Crystal; Symmetry; Theory; Net moment [μB per atom]
FeCo3; I4/mmm, no. 139; r2SCAN+rVV10; 2.03